DFT results

r²SCAN predicts that a neutral O vacancy in orthorhombic Ni3 O20 Ta7 (space group No. 35) (O-rich) has a formation energy of 4.32 eV.